Simulation summary

* θ-Al$_{2}$Cu, Sn$_{Al}$: r2SCAN (remark: not checked against measurements) relaxation volume ΔV$_{rel}$ 8.9 Å^3, slope of the defect formation energy versus biaxial strain in the (001) plane (tensile positive) -56 meV/%, dE_f/dε (uniaxial stress ∥ [100], tensile ε > 0) -18 meV/%
* Ti at the Σ19 (116)[1-10] symmetric tilt grain boundary in bcc Mo, substituting for Mo 1.6 Å from the boundary plane, one solute atom per 0.61 nm²: r2SCAN (remark: this method missed its lab check) dopant or impurity segregation energy, bulk Mo substitutional site as zero (negative if trapped) 0.05 eV
* silicon (100) surface, 2×1 dimer reconstruction, with one hydrogen atom on each dimer atom, reaction SiMe3(NMe2) → SiMe3* + NMe2* (opening one of the surface's Si-Si bonds; SiMe3(NMe2) = (dimethylamino)trimethylsilane), 1.18 nm² supercell, gas pressure 10 Pa: transition-state theory on optB88-vdW//r2SCAN+rVV10 (remark: r2SCAN+rVV10 missed its lab check on sticking probabilities; the product can fall back, so it assumes a further step that takes 1 s; with estimated vibrations) base-10 logarithm of the per-site net rate in s⁻¹ at 150 °C, assuming no competing reactions -20.4, base-10 logarithm of the per-site net rate in s⁻¹ at 250 °C, assuming no competing reactions -16.8, base-10 logarithm of the per-site net rate in s⁻¹ at 350 °C, assuming no competing reactions -14.8, base-10 logarithm of the per-site net rate in s⁻¹ at 450 °C, assuming no competing reactions -14.6
* free pair of neutral sulfur and barium atoms, lowest-energy state found, ratio of the interatomic potential to the unscreened nuclear repulsion: scalar-relativistic r2SCAN (remark: not checked against measurements) screening function of the repulsive pair potential at 1.2 Å 0.00722, screening function of the repulsive pair potential at 1.3 Å 0.00519, screening function of the repulsive pair potential at 1.4 Å 0.00368, screening function of the repulsive pair potential at 1.5 Å 0.00252, screening function of the repulsive pair potential at 1.6 Å 0.00165, screening function of the repulsive pair potential at 1.8 Å 0.000458
* amorphous SiOₓ with x = 1.75 (modelled as Si40O70), one H2 molecule, at one cell's bottleneck, in a ring of 8 Si and 7 O atoms, centred 2.58 Å from the nearest atom of the undisturbed glass, closest contact H to O 2.63 Å: r2SCAN+rVV10 (remark: not checked against measurements; the glass is a bond-switching model) permeation activation energy E$_{P}$ (maximum along the most favorable pathway through the glass, measured from the free gas) 0.10 eV, diffusion energy barrier ΔE$_{diff}$ (top of the easiest pathway through the glass, with the lowest-energy site as zero) 0.25 eV, zero-point vibrational energy correction to the permeation barrier height 0.07 eV
* reaction Rh(acac)(cod)* → Rh(cyclo[CH2CH2CHCHCH2CHCHCH])(acac)* + H* on Rh(111) precovered with 3.8 NH per nm², 1.57 nm² cell, acac: acetylacetonate, cod: 1,5-cyclooctadiene: optB88-vdW//rev-vdW-DF2 (remark: the same calculation in rev-vdW-DF2 missed its lab check on clean surfaces' barriers) intrinsic activation energy of the surface step, from the adsorbed reactant 1.06 eV, change in transition-state energy from the clean surface, with both energies relative to the gas 0.89 eV
* the reaction CH3C(O)CC(CH2)O* + O* → CH3C(O)CC(CH)O* + OH* on Ir(211): RPBE//rev-vdW-DF2 (remark: not checked against measurements) reaction energy E$_{rxn}$, non-interacting separate adsorbates 0.15 eV
* Mo$_{2}$C (molybdenum carbide) in Pbcn, H at a vacancy trap on the C sublattice: r2SCAN (remark: not checked against measurements) common logarithm of the vacancy content per matrix atom that puts half of the H in H–vacancy complexes at 100 °C -8.8, common logarithm of the vacancy content per matrix atom that puts half of the H in H–vacancy complexes at 400 °C -5.0, common logarithm of the vacancy content per matrix atom that puts half of the H in H–vacancy complexes at 800 °C -3.2